Simulation summary

When Ag$_{5}$PS$_{4}$ICl (space group No. 6) is calculated with r²SCAN, the energy of mixing ΔE$_{mix}$ (reference states: Ag$_{5}$PS$_{4}$I$_{2}$ and Ag$_{5}$PS$_{4}$Cl$_{2}$, both in space group Amm2) is -3.144 meV atom⁻¹.